[r²SCAN-D4//ωB97X-D3(BJ)] the gas-phase dissociative ionization e⁻ + Hf(MeCp)2Me(OMe) → Hf(MeCp)2Me + OCH3⁺ (rearranged) + 2 e⁻ (remark: not checked against measurements): thermochemical threshold at 0 K = 11.87 eV